Simulation summary

| Compound | Space group | Theory | Remark | Result |
|---|---|---|---|---|
| ZrWMoO8 | P3m1 | r²SCAN+rVV10 and r²SCAN | - | frequency of the most intense Raman mode 781 cm⁻¹; strongest Raman peak area as % of total spectral area 39; Raman efficiency of the strongest peak 420 ×10⁻⁹ per cm per sr; spectrally integrated Raman efficiency (all bands) 1100 ×10⁻⁹ per cm per sr; mean optical dielectric constant 3.80 |
| YPdTeO6 | P-31c, #163 | DFT-r2SCAN | without LO-TO splitting | top zone-centre optical mode 707 cm⁻¹ |